{"formula": "Zr3BBi", "sg": "Cmcm", "xc": "DFT-r2SCAN", "nearest neighbours (Zr–B) [Å]": 2.40, "nearest neighbours (Zr–Bi) [Å]": 3.03}